compound & symmetry & system & theory & ionization potential [eV] \\
\hline
Al$_{4}$O$_{7}$Sr(100) surface & Pmn2$_{1}$ & Al termination above 2 O, from the bulk band edges & DFT (r2SCAN) & 7.2 \\